Calculated properties

GeBi2Te4 (space group R-3m), Hf substituting for Bi, 1 in 8
functional: PET-OMAD-S (machine-learned potential)
remark: doubtful: it includes the strain energy of another functional's geometry
substitution energy: -1.2 eV